Computed values

1. SrCaCuAl in R3m, no. 160: r2SCAN+rVV10 spectral width of the indefinite-permittivity range 0.00 eV, ⟨ε2^inter⟩ (800–2500 nm) 28
2. MnIr3 in Pmmn, no. 59: r2SCAN meta-GGA plasma frequency 3.43 eV, root mean square (RMS) electron velocity on the Fermi surface 2.42 ×10⁵ m/s, ρλ 11.3 ×10⁻¹⁶ Ω m², minimum plasma energy ħω_p 1.84 eV, ωp,max 4.38 eV, resistivity–mean free path product along the best axis 7.05 ×10⁻¹⁶ Ω m²